r²SCAN predicts that ZnBeGe2N4 [I-4] (at 300 K) has a lattice thermal conductivity κ$_{L}$ in the a direction of 47 W/mK, a b-direction phonon thermal conductivity k$_{ph}$ of 47 W/mK and a lattice thermal conductivity κ$_{l}$ in the c direction of 58 W/mK.